1. the aqueous oxidation of the Si-B bond of SiH2(OH)-BH3⁻ (a cluster model of boron-doped silicon) by HO2⁻, 3 further explicit waters, etchant at 1 mol/L, one-step oxidation: ωB97M-V/SMD//B3LYP-D4 (remark: this method missed its lab check; continuum solvation is poor at so high a charge) electronic energy of the reactant complex relative to the isolated reactants -41.4 kJ/mol, electronic energy of the transition state relative to the separated reactants (Si-O forms, B-O forms, Si-B breaks, O-O breaks and H transfer) 32.0 kJ/mol, electronic energy of the product complex relative to the isolated reactants -536.8 kJ/mol
2. the aqueous cleavage of the Si-O bond of Si(OH)3-OSi(OH)3 (a cluster model of SiO2) by HF2⁻, 2 further explicit waters, etchant at 1 mol/L, associative path: ωB97M-V/SMD//B3LYP-D4 (remark: this method missed its lab check) electronic energy of the reactant complex relative to the isolated reactants -78.9 kJ/mol, ΔE_elec of TS1 (Si-F formation) vs. separated reactants -41.4 kJ/mol, electronic energy of the intermediate (IM, adduct) relative to the separated-reactant asymptote -57.7 kJ/mol, ΔE(TS2, Si–O cleavage + H transfer) vs. separated reactants -45.2 kJ/mol, electronic energy of the product complex relative to the isolated reactants -79.5 kJ/mol
3. the aqueous cleavage of the Si-O bond of SiF3-OSiH3 (a cluster model of SiO2) by acid hydrolysis with H3O⁺, 3 further explicit waters, etchant at 1 mol/L, associative path: ωB97M-V/SMD//B3LYP-D4 (remark: this method missed its lab check; probably too high, as the hydronium must stay beside the bond) electronic energy of the reactant complex relative to the isolated reactants -22.3 kJ/mol, electronic energy of the first saddle point (Si–O bond making with H transfer) relative to the separated-reactant asymptote -12.9 kJ/mol, Eel(INT1, adduct) − Eel(separated reactants) -25.3 kJ/mol, electronic energy of the second saddle point (H transfer) relative to the separated-reactant asymptote -4.8 kJ/mol, electronic energy of the second intermediate (adduct) relative to the isolated reactants -20.8 kJ/mol, relative electronic energy of TS3 (H transfer, separated reactants set to zero) -9.5 kJ/mol
4. the aqueous cleavage of the Si-C bond of Si(OH)3-CH(SiH3)2 (a cluster model of SiC or SiCO) by HF, 3 further explicit waters, etchant at 1 mol/L, associative path: ωB97M-V/SMD//B3LYP-D4 (remark: this method missed its lab check) electronic energy of the reactant complex relative to the isolated reactants -36.6 kJ/mol, ΔE_elec of TS1 (Si-F formation) vs. separated reactants -5.6 kJ/mol, electronic energy of the intermediate (IM, adduct) relative to the separated-reactant asymptote -15.4 kJ/mol, second-transition-state electronic energy ΔE measured from the isolated reactants (Si–C bond scission accompanied by 2 H transfers) 74.8 kJ/mol, electronic energy of the product complex relative to the isolated reactants -132.0 kJ/mol
5. the aqueous cleavage of the Si-O bond of Si(OH)2F-OSi(OH)3 (a cluster model of SiO2) by water (helped by ethylenediamine), 3 further explicit waters, etchant at 1 mol/L, associative path: ωB97M-V/SMD//B3LYP-D4 (remark: this method missed its lab check) electronic energy of the reactant complex relative to the isolated reactants -102.1 kJ/mol, electronic energy of the first saddle point (Si–O bond making with H transfer) relative to the separated-reactant asymptote -64.4 kJ/mol, electronic energy of the intermediate (IM, adduct) relative to the separated-reactant asymptote -102.7 kJ/mol, ΔE(TS2, Si–O cleavage + H transfer) vs. separated reactants -66.7 kJ/mol, electronic energy of the product complex relative to the isolated reactants -85.4 kJ/mol
6. Si-O cleavage by aqueous HF/H3PO4 in a Si(OH)3-OSi(OH)3 cluster representing SiO2, reactants plus 3 explicit H2O, preformed etchant complex conc. 1 M, associative mechanism: ωB97M-V/SMD//B3LYP-D4 (remark: this method missed its lab check) electronic energy of the reactant complex relative to the isolated reactants -62.6 kJ/mol, electronic energy of the first saddle point (Si–F bond making with H transfer) relative to the separated-reactant asymptote -25.6 kJ/mol, Eel(INT1, adduct) − Eel(separated reactants) -48.1 kJ/mol, electronic energy of the second saddle point (H transfer) relative to the separated-reactant asymptote -43.4 kJ/mol, electronic energy of the second intermediate (adduct) relative to the isolated reactants -51.7 kJ/mol, third-step (Si–O bond scission) transition-state electronic energy relative to the reactants at infinite separation -42.3 kJ/mol
7. Si–Si bond breaking by F⁻ attack on SiHF2-SiH3 in water (cluster model for Si), 3 additional explicit H₂O, etchant at 1 mol L⁻¹, associative reaction path: ωB97M-V/SMD//B3LYP-D4 (remark: this method missed its lab check) electronic energy of the reactant complex relative to the isolated reactants -36.1 kJ/mol, ΔE_elec of TS1 (Si-F formation) vs. separated reactants -28.4 kJ/mol, Eel(INT1, adduct) − Eel(separated reactants) -82.8 kJ/mol, electronic energy of TS2 (Si–O bond formation) relative to separated reactants -57.0 kJ/mol, electronic energy of the second intermediate (adduct) relative to the isolated reactants -59.9 kJ/mol, electronic energy of the third transition state relative to the separated reactants (Si-Si breaks) -17.7 kJ/mol
8. aqueous cleavage of the Hf-O bond of Hf(OH)3-OTi(OH)3 (a cluster model of doped or mixed HfO2) by HCl, extra explicit H2O: 3, etchant: 1 mol/L, preassociated, pathway: metal binds incoming ligand first: ωB97M-V/SMD//B3LYP-D4 (remark: this method missed its lab check; includes the metal's uptake of water; the metal may hold too few waters; forms with a further bridge, which can be much lower, were left out) electronic energy of the reactant complex relative to the isolated reactants -157.7 kJ/mol, ΔE_elec of TS1 (Hf-Cl formation) vs. separated reactants -126.7 kJ/mol, electronic energy of the first intermediate (bond intact, new non-water ligand on the metal) relative to the separated reactants -162.7 kJ/mol, electronic energy of the second saddle point (H transfer) relative to the separated-reactant asymptote -107.0 kJ/mol, Eel(INT2) − Eel(separated reactants) with the bond intact and a new non-H2O ligand on the metal -139.1 kJ/mol, third-step (Hf–O bond scission) transition-state electronic energy relative to the reactants at infinite separation -82.6 kJ/mol
9. aqueous cleavage of the Si-O bond of Si((CH2)3NH2)(OH)2-OSiH3 (a cluster model of a low-k film or a silane's monolayer) by HF2⁻, 3 additional explicit H₂O, etchant at 1 mol L⁻¹, associative reaction path: ωB97M-V/SMD//B3LYP-D4 (remark: this method missed its lab check) electronic energy of the reactant complex relative to the isolated reactants -89.9 kJ/mol, ΔE_elec of TS1 (Si-F formation) vs. separated reactants -56.6 kJ/mol, electronic energy of the intermediate (IM, adduct) relative to the separated-reactant asymptote -64.2 kJ/mol, electronic energy of the silicon–oxygen bond cleavage transition state (TS2) referenced to the infinitely separated reactants -39.4 kJ/mol, electronic energy of the product complex relative to the isolated reactants -63.7 kJ/mol
10. HF attack on Si(OH)3-Cl with Si–Cl cleavage in water, adduct-free direct pathway, 1 M etchant, 3 added explicit waters: ωB97M-V/SMD//B3LYP-D4 (remark: this method missed its lab check) electronic energy of the reactant complex relative to the isolated reactants -35.1 kJ/mol, electronic energy of the transition state relative to the separated reactants (Si-F forms, Si-Cl breaks and 2 H transfers) -3.6 kJ/mol, electronic energy of the product complex relative to the isolated reactants -94.7 kJ/mol
11. Si–O bond-breaking reaction in aqueous OH⁻ etching of SiGe oxide, modeled by the Si(OH)3-OGe(OH)3 cluster, 3 additional explicit H₂O, etchant at 1 mol L⁻¹, associative reaction path: ωB97M-V/SMD//B3LYP-D4 (remark: this method missed its lab check) electronic energy of the reactant complex relative to the isolated reactants -112.5 kJ/mol, electronic energy of the first saddle point (Si–O bond making with H transfer) relative to the separated-reactant asymptote -68.0 kJ/mol, electronic energy of the intermediate (IM, adduct) relative to the separated-reactant asymptote -103.4 kJ/mol, electronic energy of the silicon–oxygen bond cleavage transition state (TS2) referenced to the infinitely separated reactants -71.3 kJ/mol, electronic energy of the product complex relative to the isolated reactants -105.7 kJ/mol
12. the aqueous cleavage of the Si-O bond of SiF3-OSi(OSiH3)3 (a cluster model of SiO2) by HF, 3 further explicit waters, etchant at 1 mol/L, associative path: ωB97M-V/SMD//B3LYP-D4 (remark: this method missed its lab check) electronic energy of the reactant complex relative to the isolated reactants -32.0 kJ/mol, electronic energy of the first saddle point (Si–F bond making with H transfer) relative to the separated-reactant asymptote -30.8 kJ/mol, Eel(INT1, adduct) − Eel(separated reactants) -81.2 kJ/mol, electronic energy of TS2 (Si–O bond formation) relative to separated reactants -62.1 kJ/mol, electronic energy of the second intermediate (adduct) relative to the isolated reactants -77.7 kJ/mol, relative electronic energy of TS3 (H transfer, separated reactants set to zero) -76.0 kJ/mol